Calculated properties

At the r2SCAN meta-GGA level, the Sc3C (11-20) surface (space group No. 166) (9.8 Å film) shows a density of states N(E) averaged over approximately EF ± 0.2 eV of 1.038 states/eV per atom.
According to DFT (PBEsol), a thin (110)-oriented layer of thorium monoantimonide (ThSb) (about 11 Å thick, with Gd for the outermost Th) has a density of states N(E) averaged over approximately EF ± 0.2 eV of 0.951 states/eV per atom, a spin polarization near the Fermi level of -12.72 % and a largest on-site spin moment of 6.948 μ_B.
At the HSE12s level, HfZrBiSb (space group No. 164) shows a density of states N(E) averaged over approximately EF ± 0.2 eV of 0.290 states/eV per atom.
At the DFT (PBEsol) level, the Fe2PtNi (100) surface (space group No. 139) (7.3 Å film) shows a density of states N(E) averaged over approximately EF ± 0.2 eV of 1.077 states/eV per atom, a spin polarization near the Fermi level of -56.95 % and a largest on-site spin moment of 3.023 μ_B.
According to DFT (PBEsol), a thin (0001)-oriented layer of Ti6Bi2N (about 14 Å thick (on the ordered crystal's own axes), with As for the outermost Bi) has a density of states N(E) averaged over approximately EF ± 0.2 eV of 1.246 states/eV per atom, a spin polarization near the Fermi level of -2.01 % and a largest on-site spin moment of 0.426 μ_B.
At the HSE06 hybrid DFT level, the YPd3Au4 (010) surface (space group No. 71) (10.3 Å film) shows a density of states N(E) averaged over approximately EF ± 0.2 eV of 0.277 states/eV per atom.
According to optPBE-vdW, a thin (11-20)-oriented layer of Ge3C (about 7 Å thick ({110} on the underlying cubic axes)) has a density of states N(E) averaged over approximately EF ± 0.2 eV of 0.444 states/eV per atom.
At the HSE06 hybrid DFT level, a thin (110)-oriented layer of TaNbCrRu (about 11 Å thick, with Ti for the outermost Cr) shows a density of states N(E) averaged over approximately EF ± 0.2 eV of 0.532 states/eV per atom.
At the DFT (PBEsol) level, the (110) surface of WPtNi (space group I4mm) (5.8 Å film) shows a density of states N(E) averaged over approximately EF ± 0.2 eV of 0.980 states/eV per atom.
At the DFT-LDA level, CrIrGa2 (space group No. 225) shows a density of states N(E) averaged over approximately EF ± 0.2 eV of 0.472 states/eV per atom, a mean magnitude of the group velocity on the Fermi surface of 3.458 10⁵ m/s, a spin polarization near the Fermi level of -14.59 % and a largest on-site spin moment of 2.685 μ_B.
At the rMS-RPBEl level, a (110) film of SrCa4Mg (about 8 Å thick (on the ordered crystal's own axes), with La for the outermost Ca) shows a density of states N(E) averaged over approximately EF ± 0.2 eV of 1.374 states/eV per atom.
According to HSE12s, the BaSr2Pd (001) surface (space group No. 63) (5.2 Å film) has a density of states N(E) averaged over approximately EF ± 0.2 eV of 0.765 states/eV per atom.
At the OFR2 level, Ru5Pt (space group No. 187) shows a density of states N(E) averaged over approximately EF ± 0.2 eV of 0.925 states/eV per atom.
According to r2SCAN meta-GGA, TiMoGe4 (space group No. 22) has a density of states N(E) averaged over approximately EF ± 0.2 eV of 0.418 states/eV per atom.
According to r2SCAN meta-GGA, the HfTaC2 (001) surface (space group No. 129) (9.0 Å film) has a density of states N(E) averaged over approximately EF ± 0.2 eV of 0.259 states/eV per atom.
According to DFT (PBEsol), the Co2Ag (10-11) surface (space group No. 164) (6.7 Å film) has a density of states N(E) averaged over approximately EF ± 0.2 eV of 1.014 states/eV per atom, a spin polarization near the Fermi level of -65.46 % and a largest on-site spin moment of 1.807 μ_B.
According to r2SCAN meta-GGA, the (100) surface of SrRhGa3 (space group I4mm) (8.7 Å film) has a density of states N(E) averaged over approximately EF ± 0.2 eV of 0.591 states/eV per atom.
According to rev-vdW-DF2, a thin (001)-oriented layer of WPd4 (about 8 Å thick, with Ag for the outermost Pd) has a density of states N(E) averaged over approximately EF ± 0.2 eV of 1.046 states/eV per atom.
At the r2SCAN meta-GGA level, a thin (001)-oriented layer of BaMg2Au (about 13 Å thick (on the ordered crystal's own axes)) shows a density of states N(E) averaged over approximately EF ± 0.2 eV of 0.514 states/eV per atom.
At the DFT (PBEsol) level, the Ag2Al (100) surface (space group No. 15) (10.6 Å film) shows a density of states N(E) averaged over approximately EF ± 0.2 eV of 0.242 states/eV per atom.
According to r²SCAN+SOC, Ta3Mo2Rh (space group No. 65) has a density of states N(E) averaged over approximately EF ± 0.2 eV of 0.396 states/eV per atom.
According to DFT-LDA, a thin (001)-oriented layer of Fe4Zn3 (about 10 Å thick ({100} on the underlying cubic axes), with Ag for the outermost Zn) has a density of states N(E) averaged over approximately EF ± 0.2 eV of 1.065 states/eV per atom, a spin polarization near the Fermi level of -23.29 % and a largest on-site spin moment of 2.391 μ_B.
According to HISS, the (001) surface of Mg5TiIr6 (space group Immm) (13.0 Å film) has a density of states N(E) averaged over approximately EF ± 0.2 eV of 0.289 states/eV per atom.
According to HSE06 hybrid DFT, the (100) surface of CaLa2Ni2 (space group Cmmm) (4.1 Å film) has a density of states N(E) averaged over approximately EF ± 0.2 eV of 0.618 states/eV per atom.
At the SG4 level, the Hf2TiNi (110) surface (space group No. 123) (4.4 Å film) shows a density of states N(E) averaged over approximately EF ± 0.2 eV of 1.120 states/eV per atom.
At the DFT (PBEsol) level, a (100)-oriented surface of nickel monotelluride (NiTe) (space group No. 87) (4.5 Å film) shows a density of states N(E) averaged over approximately EF ± 0.2 eV of 0.816 states/eV per atom.
According to DFT-LDA, the BaMgPt2Al (100) surface (space group No. 119) (6.4 Å film) has a density of states N(E) averaged over approximately EF ± 0.2 eV of 0.451 states/eV per atom.
At the BEEF-vdW level, the MgY3N (10-10) surface (space group No. 167) (5.9 Å film) shows a density of states N(E) averaged over approximately EF ± 0.2 eV of 1.012 states/eV per atom.
At the HSEsol+SOC level, the (10-10) surface of TaMo5 (space group P-3m1) (3.9 Å film) shows a density of states N(E) averaged over approximately EF ± 0.2 eV of 0.765 states/eV per atom.
According to HSE06 hybrid DFT, the TaMoO4 (100) surface (space group No. 65) (13.9 Å film) has a density of states N(E) averaged over approximately EF ± 0.2 eV of 0.343 states/eV per atom.
According to SCAN+rVV10, a (110)-oriented surface of trivanadium tetrasulfide (V3S4) (space group No. 12) (15.3 Å film) (remark: not the ground state; doubtful) has a density of states N(E) averaged over approximately EF ± 0.2 eV of 0.294 states/eV per atom, a spin polarization near the Fermi level of 76.18 % and a largest on-site spin moment of 1.994 μ_B.
At the rMS-RPBEl level, an ultrathin sheet of Nb2Se3 (space group No. 156) (1 layer) shows a density of states N(E) averaged over approximately EF ± 0.2 eV of 0.458 states/eV per atom.